Computed values

Formula, Space group, System, Theory, Remark, Result, measured
α-Ti(0001), #194, -, r²SCAN+rVV10, -, work function 4.62 eV, "work function 4.45 eV (hcp, (0001) face)"
Ba3LaIn4, #123, -, PBEsol, -, bulk modulus 31 GPa, -
LiBaSb, P4/nmm, -, HSE06, -, calculated band gap 0.75 eV, -
Li2Rh2C, P4/mmm, face: (1 1 3), r2SCAN, -, share of the equilibrium shape on {113} 11.9 %, -
Zr4N5(201), #12, -, r2SCAN, "on (201), with the saddle 0.71 eV below the gas", barrier to splitting gaseous H2O in r2SCAN 0.00 eV, -
Ca3Au4, #148, -, r²SCAN+rVV10, -, energy of formation -0.79 eV/atom, -
ordered ScSe0.75S0.25, #65, -, r2SCAN, -, energy of formation -1.89 eV/atom, -
ThCoSi2, #63, -, r2SCAN, -, shear modulus 80 GPa; Young's modulus 204 GPa, -
Al2Se2S, #9, -, r²SCAN+rVV10, -, bulk modulus 37 GPa, -
ordered Mg0.2Cd0.8O, #166, -, r2SCAN, -, shear modulus 60 GPa; Young's modulus 159 GPa, -
ScZr2Si2(001), #127, -, r²SCAN+rVV10, -, surface energy 2.29 J/m2, -
columbite-type CaNb2O6(110), -, -, r2SCAN, -, surface energy 1.01 J/m2, -
Pa2Ir6B, #225, -, r²SCAN+rVV10, -, volume 15.7 Å³/atom, -
Mg2Al2Se5, #164, -, G₀W₀@r²SCAN, -, calculated band gap by G0W0 2.79 eV, -
LaHSiO3, #190, -, r2SCAN, -, electronic permittivity by r2SCAN 3.59, -
Ca2MgO3, #164, -, HSE06, -, calculated least direct gap 6.04 eV, -
GdB2O4(OH), #14, (100)-oriented surface, r2SCAN, -, ionization energy 6.78 eV, -
Hf5CuSb3, #193, -, r²SCAN+rVV10, -, calculated band gap 0.00 eV, -
Zr3CN2, P-3m1, -, r2SCAN, -, density 7.00 g/cm³; energy above competing phases 14 meV/atom; cohesive energy 7.37 eV/atom; states at Fermi level 0.30 per eV per atom, -
Sc2VTe4, #12, -, r2SCAN, -, energy of formation -1.22 eV/atom, -
BaIn2Sb4, Pnma, compare: mixture, LDA, -, calculated band gap in LDA 0.17 eV, band gap 0.1 eV (approximate)
chalcopyrite ZnSiP2(110), -, -, r2SCAN, -, adsorption energy of whole H2 in r2SCAN -0.06 eV, -
Ac2AsTe, #59, -, r²SCAN+rVV10, -, density 7.76 g/cm³; energy above competing phases 19 meV/atom; cohesive energy 5.12 eV/atom; states at Fermi level 0.33 per eV per atom, -
Zr2CN, R-3m, -, PBEsol, -, density 7.05 g/cm³; energy above competing phases 8 meV/atom; states at Fermi level 0.25 per eV per atom, -